Calculated properties

compound	symmetry	case	theory	result
Sm2NiSiI	#187	-	r2SCAN meta-GGA	mass per unit volume 6.99 g/cm³; energy above the convex hull of competing phases -58 meV per atom; DOS at the Fermi level 0.84 per eV per atom
Rh4Sb3Te5	#146	-	r2SCAN meta-GGA	modulus of rigidity (G) 65 GPa; Young's modulus of elasticity 164 GPa
Ti12CuB6C6	#2	nonmagnetic calculation	r2SCAN meta-GGA	average volume per atom 11 Å³ per atom
LiFeVO4	#95	-	r2SCAN+U	incompressibility 153 GPa
Hg3BeS4(001) surface	#121	-	r2SCAN meta-GGA	γ_surf 0.3 J/m2
MgCuGa2	#123	-	r2SCAN meta-GGA	mass per unit volume 6.03 g/cm³; energy above the convex hull of competing phases 130 meV per atom; cohesive energy (E_coh) 2.88 eV atom⁻¹; DOS at the Fermi level 0.30 per eV per atom
TlAgMg23Cd7O32	#8	-	r2SCANh	net magnetic moment μ 0.0 μB/atom
Y2Ru3Ga	#166	-	r2SCAN meta-GGA	mass per unit volume 8.51 g/cm³; energy above the convex hull of competing phases 2 meV per atom; cohesive energy (E_coh) 5.45 eV atom⁻¹; DOS at the Fermi level 0.60 per eV per atom
SrLaCdNbO6(100) surface	#4	-	r2SCAN meta-GGA	γ_surf 1.1 J/m2
HfZrO4 (HZO)	#65	(010) surface	r2SCAN meta-GGA	γ_surf 1.2 J/m2
BaCu2TiS4(001) surface	#17	atoms: as cut	r2SCAN+rVV10	ionisation potential from a semi-local functional 1.41 eV; electron affinity Eea calculated with a semilocal XC functional -0.07 eV
YMn2Ge2	#139	-	r2SCAN meta-GGA	net magnetic moment μ 0.0 μB/atom